Computed values

DFT (PBEsol) gives Al self-diffusion along the coherent interface of Al(111) with Ti-terminated TiN(111) (matched at 1:1 surface cells, rotated by 0°, TiN strained by -5.6% and -5.6%) (remark: the same calculation in r2SCAN missed its lab check; an idealized interface; may depend on the cell's width) a formation energy of the Al self-interstitial of 2.86 eV.